Ni_Al at the Σ5(310)[001] STGB in RuAl (CsCl structure), segregant areal density 3.55 nm^-2 by PBEsol (remark: the functionals differ on the solute's moment) → magnetic moment of the Ni solute 0.00 μB
fcc Rh Σ5 (210)[001] symmetric tilt grain boundary with Ni segregant, on Rh sites, solute coverage 6.19 atoms/nm² by r2SCAN (remark: the solute changed the boundary's structure; the functionals differ on the solute's moment) → magnetic moment of the Ni solute 0.76 μB